DFT results

compound	symmetry	system	theory	result	measured
SnGe₅Si₄	I-4	-	DFT-HSE06	mean atomic volume 23 Å^3/atom	-
Hf5Al3N	P63/mcm	(21-30) surface	DFT-r2SCAN	vacuum work function 4.2 eV	-
stannite-type Cu₂ZnSiTe₄	-	-	DFT-r2SCAN	bulk modulus 57 GPa	-
Fe₂Co₃Al	P-3m1	-	DFT-r2SCAN	ρ 7.66 g/cc; formation energy ΔEcp relative to the most competing phases -2 meV/atom; cohesive energy 4.86 eV per atom; total density of states (TDOS) at EF 0.15 per eV per atom	-
LiNb₈O₁₀	I4₁/amd	-	DFT-r2SCAN	ρ 6.43 g/cc; formation energy ΔEcp relative to the most competing phases 99 meV/atom; cohesive energy 6.58 eV per atom; total density of states (TDOS) at EF 0.40 per eV per atom	-
hafnium titanate (HfTiO₄)	I4₁/amd	-	G0W0 with spin-orbit coupling	theoretical bandgap 5.9 eV	HfTiO4 (orthorhombic, Pbcn): optical gap = 3.42 eV (film, annealed, indirect allowed transition, XPS Hf:Ti 0.38:0.62, optical absorption)
Ruddlesden-Popper dicalcium manganate	I4₁/acd	-	r²SCAN+U	ρ 4.10 g/cc; formation energy ΔEcp relative to the most competing phases -14 meV/atom	Ca2MnO4 (K2NiF4 type, I4/mmm): density = 4.067 g/cm³ (powder, 298 K, from measured lattice constants, X-ray density)
Nd₁₄Bi₆O₁₅	P-4m2	-	r²SCAN+rVV10	mean atomic volume 21 Å^3/atom	-
bismuth(III) telluride (Bi₂Te₃)	P-3m1	temperature: 600, bands: hse06, doping: 19	Boltzmann transport in two models of scattering (r²SCAN's bands fitted to HSE06's, with spin-orbit coupling)	two-signed Seebeck coefficient at 600 K 82 μV/K	-
CsNi₂CoO₆	P-31m	temperature: 300	r²SCAN+U	κL along c at 300 K (r2SCAN+U, phonon BTE) 1.33 W/m·K	-
lead ferrotantalate (Pb₂FeTaO₆)	I4mm	(1 1 2) surface	DFT-r2SCAN	surface energy 0.8 J/m²	-
indium(III) nitride (InN)	P6₃mc	(11-20) surface	DFT-r2SCAN	ionization potential (IP) 5.4 eV	-
AgGe₂P₃	Cmc2₁	-	HSE06+D3	mean atomic volume 20 Å^3/atom	-
GeNb₂Te₄	P-1	temperature: 300	Boltzmann equation in r²SCAN+rVV10	κl,avg (300 K, phonon BTE, r2SCAN) 9.35 W/m·K; vdW-corrected r2SCAN phonon thermal conductivity κph in the direction of poorest heat conduction at 300 K 1.59 W/m·K; κph anisotropy ratio (max/min, 300 K, r2SCAN-BTE) 8.55; average frequency-normalised phonon broadening at 300 K from r2SCAN including dispersion interactions 0.8 %; off-diagonal share of the lattice thermal conductivity at 300 K from r2SCAN Boltzmann transport 0.99 %	-
Sr3Mg6Sn2Si3	P63/m	(11-20) surface	DFT-r2SCAN	ionization potential (IP) 2.5 eV	-
CsRbK₂Pd₂P₄	Amm2	-	r²SCAN+rVV10	bulk modulus 29 GPa	-
MgTi₄O₃	R-3m	-	r²SCAN, from the optical spectrum	free-carrier plasma frequency ωp 2.30 eV	-
Ti4VC5	C2/m	-	linear response in r²SCAN	total EPC strength 0.40	-
trifluorosulfonium tetrafluoroborate ((SF₃)(BF₄))	P2₁3	element: S	the Bethe-Salpeter equation for an X-ray absorption spectrum (on r²SCAN's bands)	S K-edge XANES first-peak cross section (BSE) 1.51 Mb	-
NaSc2HfO2N2	R-3m	-	r²SCAN+rVV10	mean atomic volume 11 Å^3/atom	-
LiZnGaSi₃AsSe	R-3m	temperature: 300	Boltzmann equation in PET-MAD, on a structure that the potential relaxed and DFT didn't	average lattice thermal conductivity at 300 K from the Boltzmann transport equation with a machine-learned potential 7.83 W/m·K; κph at 300 K along the most thermally conductive direction, from the BTE using a machine learning potential (MLP) 10.30 W/m·K; min. principal κL (300 K, BTE, MLIP) 2.87 W/m·K; ratio of maximum to minimum directional lattice thermal conductivity at 300 K from the Boltzmann transport equation with a machine learning interatomic potential 3.59; orientation-averaged phonon thermal conductivity at 300 K excluding phonon-isotope scattering (BTE with MLIP force constants) 8.25 W/m·K; MLIP-predicted mean relative line width of the phonon modes at 300 K from the Peierls-Boltzmann equation 1.45 %	-
PdBi	Cmcm	-	r²SCAN+rVV10	ρ 12.39 g/cc; cohesive energy 3.77 eV per atom; total density of states (TDOS) at EF 0.425 per eV per atom	PdBi (sobolevskite, P63/mmc): density = 11.88 g/cm³ (X-ray density)
LuGaAl	P-6m2	treated as non-magnetic	DFT-r2SCAN	theoretical bandgap 0.0 eV	-
Be₅Ge₂N₆	P2₁2₁2	-	DFT-HSE06	theoretical bandgap 4.5 eV	-